compound & case & functional & remark & result \\
\hline
dried a-SiO2 surface (strained, exposed Si, 1.4 free OH nm⁻²) & band of the Si-O stretch of O bonded to Hf and Si (mixed with the Hf-O stretch of O bonded to Hf and Si; one mode per cell) at the reacting site after the step O-H* + HfCl4 → O-HfCl3* + HCl, cell area 1.5 nm² & rev-vdW-DF2 & not checked against measurements; one small patch, and a learned potential made the glass; the product may have lower forms & infrared band strength per cell for out-of-plane polarisation 100 km/mol \\
bare buckled-dimer Si(100)-p(2×2) surface & band of the twist of CH2 bonded to C and N (mixed with the wag of CH2 bonded to C and N; 4 modes per cell) at the reacting site after the step Hf(NEtMe)4 → Hf(NEtMe)3* + NEtMe*, cell area 1.2 nm² & rev-vdW-DF2 & not checked against measurements; the product may have lower forms & infrared band strength per cell for out-of-plane polarisation 1.8 km/mol \\
clean AlAs(110) & band of the skeletal bend at C bonded to As and three C (mixed with the rock of CH3 bonded to C; the 3rd highest in wavenumber of 3 such; 2 modes per cell) at the reacting site after the step AsH2C(CH3)3(g) → AsHC(CH3)3* + H* (at two bonded surface atoms (bare Al and bare As)), cell area 1.4 nm² & rev-vdW-DF2 & not checked against measurements; the product may have lower forms & infrared band strength per cell for out-of-plane polarisation 0.0 km/mol \\
AlN(0001), with NH2 on three in four of the top Al atoms and NH3 on the rest & band of the antisymmetric N-H stretch of weakly hydrogen-bonded NH2 bonded to Al (6 modes per cell), 1.0 nm² cell & PBEsol & not checked against measurements; the slab has an unscreened polarization field & infrared band strength per cell for out-of-plane polarisation 0.9 km/mol \\
hydroxylated alpha-Al2O3 (0001) carrying 15.3 × 10¹⁴ bridging OH/cm² & band of the Al-O stretch of OH bonded to two Al (2 modes per cell) at the reacting site before the step O-H* + O-MoF5* → (O)2MoF4* + HF (earlier: MoF6 binds at O-H and loses F as HF), cell area 1.4 nm² & PBEsol & not checked against measurements; less sure, as it couples to atoms that were held; rough, from few k-points & integrated IR absorption intensity per cell, summed over both in-plane polarisations 190 km/mol \\
β-Si3N4(0001) functionalized with NH2 at 6.0/nm² and NH at 6.0/nm² & band of the symmetric Hf-O stretch of O bonded to C and Hf (one mode per cell) at the reacting site after the step N-H* + Hf(OMe)4 → N-Hf(OMe)3* + MeOH, cell area 1.5 nm² & r2SCAN+rVV10 & not checked against measurements; the product may have lower forms; less sure, as it couples to atoms that were held & infrared band strength per cell for out-of-plane polarisation 16 km/mol \\
hydroxylated (-111) surface of monoclinic HfO2 with 2.3 terminal OH/nm² and 2.3 bridging OH/nm² & band of the skeletal bend at S bonded to C and two Hf (mixed with the skeletal bend at Hf bonded to six O and S; skeletal bend at CH2 bonded to C and S; one mode per cell) at the reacting site after the step OH* + EtSH → SEt* + H2O, cell area 1.3 nm² & r2SCAN+rVV10 & not checked against measurements; the product may have lower forms & infrared band strength per cell for out-of-plane polarisation 0.5 km/mol \\
H-terminated Ge(100)-(2×1) (one H per dimer atom) & band of the antisymmetric Hf-N stretch of N bonded to two C and Hf (mixed with the rock of CH3 bonded to N; 2 modes per cell) at the reacting site after the step Ge-H* + Hf(NMe2)4 → Ge-Hf(NMe2)3* + HNMe2, cell area 1.3 nm² & r2SCAN+rVV10 & not checked against measurements; this method's intensities are noisy on Si and Ge, and weak ones by twofold or more; the product may have lower forms & infrared band strength per cell for out-of-plane polarisation 1.1 km/mol \\
hydroxylated wz-ZnO(0001) with 5.6 OH per nm² in bridging positions & band of the skeletal bend at Mo bonded to Cl and four O (mixed with the Zn-O stretch of O bonded to Mo and Zn; the higher in wavenumber of 2 such; one mode per cell) at the reacting site after the step O-H* + MoO2Cl2 → O-MoO2Cl* + HCl, cell area 1.1 nm² & PBEsol & not checked against measurements; the slab has an unscreened polarization field; the product may have lower forms & infrared band strength per cell for out-of-plane polarisation 1.1 km/mol \\
(NH2 + H)/GaN(10-10) at full coverage (one NH2 atop each surface Ga, one H atop each surface N) & band of the scissor of NH2 bonded to Ga (6 modes per cell), cell area 1.0 nm² & r2SCAN+rVV10 & not checked against measurements & infrared band strength per cell for out-of-plane polarisation 62 km/mol \\
bare Cu(111) & band of the antisymmetric C-H stretch of CH3 bonded to C (the higher in wavenumber of 2 such; one mode per cell) at the reacting site after the step EtSH → SEt* + H* (EtSH dissociates at a bond to H), 0.9 nm² cell & PBEsol & not checked against measurements; the product may have lower forms & infrared band strength per cell for out-of-plane polarisation 0.3 km/mol \\
hydroxylated (-111) surface of monoclinic ZrO2 with 4.5 bridging OH groups per nm² & band of the bend of OH bonded to two Zr (one mode per cell) at the reacting site before the step O-H* + SiMe3(NMe2) → O-SiMe3* + HNMe2, cell area 1.3 nm² & PBEsol & not checked against measurements & infrared band strength per cell for out-of-plane polarisation 5.8 km/mol \\